VP2O6 [C2/c, monoclinic], element: V by harmonic phonons in HSE06 (as a correction to r²SCAN's, with PBEsol+U's Born charges) → root-mean-square displacement of V along one axis at 0 K by HSE06 0.0402 Å, root-mean-square displacement of V along one axis at 298 K by HSE06 0.07 Å